r2SCAN meta-GGA predicts that neutral Al(Ti) in cubic TiAl7 [Fm-3m] (periodic cell with 32 atoms) has a density of states within about 0.4 eV of the Fermi level of 0.516 states/eV per atom. MACE-MPA-0 (machine-learned potential) predicts that Cu6InSn [P-6m2] has a bulk modulus of 106 GPa. DFT-LDA gives a neutral In vacancy (site 1 of 2) in In2Ga3Al3Sb8 [P1] (32-atom cell, from the pure elements) (remark: doubtful: it includes the strain energy of another functional's geometry) a formation energy of 2.41 eV. DFT (PBEsol) predicts that orthorhombic K2VCl3F [Immm] (remark: not the ground state; without LO-TO splitting) has a highest zone-center phonon of 400 cm-1. DFT-LDA gives neutral V(Se) (site 3 of 3) in monoclinic Pb3Se2Te [P2/m] (relative to the pure elements, supercell of 24 atoms) (remark: doubtful: it includes the strain energy of another functional's geometry) a formation energy of 2.44 eV. r2SCAN meta-GGA gives monoclinic FePd3Ni2 [P2/m] a lattice constant a of 3.824 Å, a lattice constant b of 3.628 Å, a lattice constant c of 5.998 Å, a density of 10.37 g/cm³, a mean distance to the nearest neighbour of 2.616 Å and a mean distance from Fe to its 12 nearest neighbours of 2.646 Å. DFT (PBEsol) predicts that tetragonal ordered Hf0.5Zr1.5Au [P4mm] (remark: without LO-TO splitting) has a highest zone-center phonon of 208 cm-1. optPBE-vdW predicts that neutral N(i) in monoclinic Sc4In3AlN8 [Pm] (periodic cell with 32 atoms) has a theoretical widest gap near the Fermi level of 0.367 eV and a theoretical gap between filled and empty levels of 0.000 eV. PET-MAD-S 1.6 (machine-learned potential) gives neutral V(Pd) (site 1 of 4) in tetragonal Pd9CuIn2 [P4/mmm] (relative to the pure elements, supercell of 24 atoms) a formation energy of 1.37 eV. vdW-DF predicts that a (110)-oriented surface of tetragonal Rh5CoAl4 [P4/mmm] (4.2 Å thick) has a magnetic moment of 0.27 μB/atom. HSE06 hybrid DFT predicts that Cu substituting for Ru in CaNiRuGe2 [I-4m2] (1 in 5) has a density of states within about 0.4 eV of the Fermi level of 0.305 states/eV per atom. r2SCAN-L gives neutral Ga(In) in rhombohedral ScInGa2N4 [R-3m] (relative to the pure elements, supercell of 32 atoms) (remark: doubtful: it includes the strain energy of another functional's geometry) a formation energy of -0.47 eV. DFT (PBEsol) gives the (110) surface of CoNi2B [Cmcm] (12.9 Å film) a theoretical band gap of 0.00 eV. r2SCAN+rVV10 predicts that a (110)-oriented surface of tetragonal LaSb [P4/mmm] (14.6 Å thick) (remark: doubtful: it includes the strain energy of another functional's geometry) has a surface energy of 0.86 J/m2. r2SCAN+D3(BJ) gives the (100) surface of ScZrIn [I4mm] (4.9 Å film) a surface energy of 1.79 J/m2. MS-B86bl predicts that Pt substituting for Ni (site 1 of 3) in Co4Ni3Cu3 [P3m1] (8.33% Pt) has a density of states within about 0.4 eV of the Fermi level of 0.787 states/eV per atom, a spin polarisation near the Fermi level of -59.64 %, a net spin moment of the cell of 35.19 μB and a largest spin moment on one atom of 1.886 μB. r2SCAN+D3(BJ) gives a 2D form of monoclinic ZrSn2SSe5 [Cm] (2 layers thick) an ionization potential of 6.22 eV. DFT (PBEsol) predicts that neutral V(Rh) in cubic Nb6MnRh [Pm-3] (relative to the pure elements, supercell of 32 atoms) has a formation energy of 4.73 eV. DFT-LDA gives monoclinic Y2CoIr2Rh [C2/m] a formation energy of -0.71 eV/atom. TM gives Fe(Co) in hexagonal Sr3CoC3N3 [P6_3/m] (1-in-4 replacement) a net spin moment of the cell of 0.943 μB and a largest spin moment on one atom of 0.113 μB. r2SCAN+SOC gives a neutral Te vacancy in LiCu3TiTe4 [P-43m] (36-atom cell, from the pure elements) (remark: doubtful: it includes the strain energy of another functional's geometry) a formation energy of 3.81 eV. DFT (PBEsol) predicts that trigonal PdS [P-3m1] (at a (0001) biaxial strain of +2%) has a lattice constant a of 3.658 Å and a lattice constant c of 5.534 Å. Stillinger-Weber (force field) gives CdZn4SeTe4 [R3m] a volume of 28.2 Å³/atom. r2SCAN+D3(BJ) predicts that AgAuP2O4 [Pm] has a volume of 14.8 Å³/atom.